r2SCAN+rVV10 with HSE06 band edges gives cubic Cu₃VS₄(110) with a cubic FeRh(110) overlayer (remark: this method failed a lab check: a barrier's change between two metals on one substrate) an n-type Schottky barrier of 0.527 eV and a p-type Schottky barrier of 1.48 eV. r2SCAN+rVV10 with HSE06 band edges predicts that Fm-3m Cu(100) on P-3m1 Hf2N2S(01-11) (remark: this method failed a lab check: a barrier's change between two metals on one substrate) has an n-type Schottky barrier of 0.259 eV and a p-type Schottky barrier of 1.49 eV. r2SCAN+rVV10 with HSE06 band edges gives Sn(100) on an AlF₃(011̄2) substrate an n-type Schottky barrier of 1.41 eV. r2SCAN+rVV10 with HSE06 band edges predicts that cubic La₂O₃(110) with a hexagonal Hf(101̄1) overlayer (remark: this method failed a lab check: a barrier's change between two metals on one substrate) has an n-type Schottky barrier of 0.643 eV and a p-type Schottky barrier of 4.27 eV. r2SCAN+rVV10 with HSE06 band edges predicts that Ru(0001) on a ThO₂(111) substrate has an n-type Schottky barrier of 2.38 eV. r2SCAN+rVV10 with HSE06 band edges predicts that Pm-3m ScPt3(100) on Cmc21 Bi2GeO5(110), fit 3 (remark: this method failed a lab check: a barrier's change between two metals on one substrate) has an n-type Schottky barrier of 1.22 eV and a p-type Schottky barrier of 2.31 eV. r2SCAN with HSE06 band edges predicts that Ge(001) covered by Au has an n-type Schottky barrier of 0.682 eV and a p-type Schottky barrier of -0.0293 eV. Measurements on Au on Ge find a Schottky barrier for electrons of 0.59 eV (300 K, typical value, clean interface, zero field) and a Schottky barrier for holes of 0.07 eV (interface Fermi level relative to valence-band maximum). r2SCAN with HSE06 band edges gives Ge(111) covered by Yb₃Si₅ (remark: this method failed a lab check: a barrier's change between two nitrides or other such compounds on Si or Ge) an n-type Schottky barrier of 0.456 eV and a p-type Schottky barrier of 0.197 eV. r2SCAN+rVV10 with HSE06 band edges predicts that Fm-3m Ir(100) on Fm-3m Ba2MgWO6(100) (remark: this method failed a lab check: a barrier's change between two metals on one substrate) has an n-type Schottky barrier of 1.21 eV and a p-type Schottky barrier of 3.08 eV. r2SCAN+rVV10 with HSE06 band edges gives tetragonal Cs₂HgO₂(110) with a face-centered cubic Ag(100) overlayer, fit 3 (remark: this method failed a lab check: a barrier's change between two metals on one substrate) an n-type Schottky barrier of 1.09 eV and a p-type Schottky barrier of 2.31 eV. r2SCAN+rVV10 with HSE06 band edges predicts that rhombohedral LaAlO₃(112̄0) with a face-centered cubic Ag(111) overlayer (remark: this method failed a lab check: a barrier's change between two metals on one substrate) has an n-type Schottky barrier of 1.52 eV and a p-type Schottky barrier of 3.72 eV. r2SCAN+rVV10 with HSE06 band edges predicts that t-HfO₂(101) with an α-Al(111) overlayer, fit 2 (remark: this method failed a lab check: a barrier's change between two metals on one substrate) has an n-type Schottky barrier of 1.14 eV and a p-type Schottky barrier of 5.16 eV. In experiments on Al on HfO2, the Schottky barrier for electrons is 2.3 eV (film, zero-field, Al/HfO2/SiO2/Si stack, internal photoemission). r2SCAN+rVV10 with HSE06 band edges gives rhombohedral InGaZnO₄(112̄0) with an orthorhombic Cu₂GeTe₃(010) overlayer (remark: this method failed a lab check: a barrier's change between two metals on one substrate) an n-type Schottky barrier of 0.387 eV and a p-type Schottky barrier of 2.60 eV. r2SCAN+rVV10 with HSE06 band edges gives Al(111) on MgO(001) (rock salt structure) an n-type Schottky barrier of 2.64 eV. r2SCAN+rVV10 with HSE06 band edges gives cubic SrF₂(111) with an α-Ta(110) overlayer, fit 3 (remark: this method failed a lab check: a barrier's change between two metals on one substrate) an n-type Schottky barrier of 2.84 eV and a p-type Schottky barrier of 6.23 eV. r2SCAN with HSE06 band edges predicts that AlGaAs₂(001) covered by NbB₂ (remark: this method failed a lab check: a barrier's change between two contacts on one III–V crystal; this method failed a lab check: a barrier's change between two nitrides or other such compounds on Si or Ge) has an n-type Schottky barrier of 0.776 eV and a p-type Schottky barrier of 0.963 eV.